Calculated properties

1. BaSr3O8 [Fmmm]: r2SCAN volume 16 Å³/atom